Compound & Space group & Method & Remark & Lowest zone-center optical phonon frequency (negative if imaginary) [cm^-1] \\
\hline
orthorhombic Ti₂TaCo₃ & Imma & DFT (PBEsol) & - & -37.08 \\
tetragonal FeCoNi & P4/mmm & MACE-MPA-0 (machine-learned potential) & - & 100.2 \\
hexagonal Hf₄GeC₂Bi & P6̄m2 & DFT (PBEsol) & - & 52.95 \\
RbAgF2 & R-3m & PET-MAD-S 1.6 (machine-learned potential) & - & 75.08 \\
monoclinic InGa₃AlSb₅ & Cm & PET-OMat-S (machine-learned potential) & - & 38.38 \\
tetragonal ScSnTe & P4/nmm & DFT (PBEsol) & - & 37.51 \\
trigonal AlSiO₃ & P3̄1m & SevenNet-l3i5 (machine-learned potential) & - & 231.6 \\
HgPtCl6 & C2/m & rVV10 & - & 43.78 \\
CsMgTlCl6 & P312 & PET-MAD-S 1.6+D3(BJ) (machine-learned potential) & - & 53.54 \\
Mn8Co & I4/mmm & PET-OMat-S (machine-learned potential) & not the ground state & 133.0 \\
cubic TiVRhGa & F4̄3m & DFT (PBEsol) & - & 197.3 \\
tetragonal WMoGe₂Si₂ & P4/mmm & DFT (PBEsol) & - & 135.8 \\